DFT results

formula & space group & case & theory & result \\
\hline
VPd2Au2 & I4/mmm & - & r²SCAN+D3(BJ) & D(E) averaged from about 0.4 eV below to about 0.4 eV above EF 0.754 states/eV per atom \\
CaPtAs & P-6m2 & (11-20) surface, 8.4 Å film & hybrid DFT (HSE06) & WF 3.94 eV \\
GaTl2Zr & Fmmm, #69 & - & PET-MAD-S 1.6 (machine-learned potential) & C44 29.38 GPa; ν_VRH 0.288; longitudinal wave speed cL in a polycrystal 3.310 km s⁻¹; speed of sound (shear waves, polycrystal) 1.805 km s⁻¹; Debye temperature from elastic wave velocities 214.6 K \\
Zn2Ni9Fe & P4/mmm, #123 & neutral Fe on the Zn site (Fe(Zn)), 48-atom host supercell & DFT (PBEsol) & D(E) averaged from about 0.4 eV below to about 0.4 eV above EF 0.979 states/eV per atom; spin polarisation near the Fermi level -35.98 %; M_tot per cell 28.95 μ_B; maximum spin magnetic moment on a single atom 2.716 μ_B \\